Calculated properties

| Formula | Symmetry | Case | Theory | Remark | Interatomic distance d_Mg–C from the defect Mg, averaged over 3 adjacent C atoms [Å] | net μ_spin [μB] |
|---|---|---|---|---|---|---|
| 4H-SiC | P63mc | Cl on C's site next to Mg on Si's site, 4H polytype, charge +1, Cs symmetry | DFT (r2SCAN) | the structure may be metastable in r2SCAN | 2.012 | 0 |